Computed values

Crystal, Space group, Case, Functional, Computed min. direct gap [eV]
monoclinic NiS2, "P21/c, No. 14", "two-dimensional structure, 1 monolayer", HSE06, 2.738
orthorhombic ordered Sc0.5In0.5N (1 0 0) surface, "Pmma, No. 51", 11.3 Å slab, HISS, 1.104